Calculated properties

compound, space group, system, theory, remark, "calculated direct gap Eg,dir [eV]", measured
KLi₂BN₂, "I4/mmm, no. 139", under biaxial strain of +1% in the (110) plane, r²SCAN, -, 4.628, -
CdGa2GeN4, I-4, -1.5% biaxial strain in the (001) plane, HSE06@PBE, -, 2.135, -
Ga4AsP3, P-43m, -, GGA-PBE, -, 1.277, -
ordered Sn₀.₂₅Si₀.₂₅Ge₀.₅, "I4̄2d, no. 122", -, HSE06@PBE, -, 1.034, -
Rb₂SnBr₄Cl₂, "I4/mmm, no. 139", -, GW (G₀W₀@PBE), -, 3.513, -
CdSnO₂, "P4mm, no. 99", -, mBJ, -, 1.720, -
zinc-blende GaAs, F-43m, -3% uniaxial strain along [001], GW (G₀W₀@LDA), doubtful: a single step from semilocal orbitals may not be sound here, 0.385, "unstrained GaAs (F-43m): band gap 1.42 eV (298 K, direct)"
Hg2Cd3S4Se, R3m, -, HSE, -, 0.810, -
ordered Cd₀.₅Hg₀.₅Te, "Pmc2₁, no. 26", -, r²SCAN, -, 0.318, -
ordered ZnS₀.₅Se₀.₅, "P3m1, no. 156", -, AM05, -, 1.396, -
Pb₃MgSnS₅, "I4mm, no. 107", -, HSEsol, -, 0.715, -
NaSbO₂, "P4mm, no. 99", -, GGA-PBEsol, doubtful, 1.319, -